First-principles data

monoclinic InGa<sub>3</sub>Te<sub>2</sub>Se<sub>2</sub> (space group Cm, No. 8), -3% uniaxial strain parallel to [010] by r²SCAN+D3(BJ) → volume 28.3 Å3/atom
trigonal InGa<sub>2</sub>TeSe<sub>2</sub> (space group P3m1, No. 156) by rev-vdW-DF2 → volume 28.4 Å3/atom